Simulation summary

| Compound | Space group | Method | E_form [eV atom⁻¹] |
|---|---|---|---|
| La2 Pt1 Sn4 | Amm2 | DFT (r2SCAN) | -0.84 |